Crystal & Space group & Case & Method & Calculated lowest direct bandgap [eV] & measured \\
\hline
cadmoselite (cadmium selenide) & - & +2% biaxial strain parallel to (10-10) & hybrid DFT (HSE06) & 1.407 & unstrained CdSe (P63mc): band gap = 1.74 eV (300 K) \\
MgBeZnSe3 & P3m1 & - & hybrid DFT (HSE06) & 3.176 & - \\
titanium(IV) nitride (Ti3N4) & C2/m, no. 12 & in the unit cell of Hf3N4 & r2SCAN0 & 2.704 & - \\
ordered PbSe0.75Te0.25 & R-3m, no. 166 & - & r2SCAN+rVV10 & 0.686 & - \\
MgCdZn2Se4 & P-42m, no. 111 & - & evGW0@r2SCAN & 2.793 & - \\
4H-silicon carbide & - & - & DFT (PBEsol) & 3.245 & SiC (cubic, F-43m): smallest direct gap = 6.0 eV (300 K) \\
Mg2Al2S3Te2 & P-3m1, no. 164 & -0.8% biaxial strain parallel to (0001) & M06 & 4.386 & - \\
K3NbO4 & Imm2, no. 44 & in the unit cell of Tl3NbO4 & DFT (LDA) & 2.875 & - \\